Q: What does r2SCAN meta-GGA give for La2GdAuO6 [P-1]?
A: The CBM effective mass is 2.10 m0.